Ga2Al4Sb3As3 (space group P3m1, #156)
functional: r2SCAN
formation energy: -0.37 eV/atom

CaZr4N5 (space group I4/m, #87)
functional: PET-OMat-S (machine-learned potential)
formation energy: -1.71 eV/atom

CSe2 (space group Pa-3, #205)
functional: optB88-vdW
formation energy: 0.72 eV/atom

Li3MgRh4Zn4 (space group Cm, #8)
functional: r2SCAN
formation energy: -0.31 eV/atom

Sc3Sb2Te (space group P-3m1, #164)
functional: PBEsol
formation energy: -1.08 eV/atom

Ru2PtAl3 (space group Cmmm, #65)
functional: MACE-MPA-0 (machine-learned potential)
formation energy: -0.87 eV/atom

InAgS (space group R-3m)
functional: PBEsol
formation energy: 0.01 eV/atom

Al4CN2Se (space group I-42m, #121)
functional: PBEsol+D3(BJ)
formation energy: -0.79 eV/atom